Measurements on Pb5O8 (phase not stated) find a density of 9.514 g/cm³ (tetragonal). HSE06 gives monoclinic lead oxide Pb5O8 (C2/m, #12) a computed min. direct gap of 2.38 eV, a computed SOC-corrected band gap of 2.10 eV, a mass density of 8.69 g/cm3 and an energy relative to competing phases of 21 meV atom⁻¹.